A Ga atom (bonded to 4 O; 3.99 Å from the defect) at an O vacancy (charge +2; the missing O was bonded to 1 In, 1 Ga and 2 Zn; nearest metals Zn at 2.4 Å, In at 2.4 Å, Zn at 2.6 Å, Ga at 2.8 Å and Ga at 3.6 Å) in amorphous phase of In-Ga-Zn-O with 1:1:2 cation stoichiometry was studied in LAK on r²SCAN geometries (remark: such values missed their lab check; a learned potential made the glass; includes a lasting rearrangement of the glass), where its NQCC C_Q for Ga-71 equals 10.6 MHz.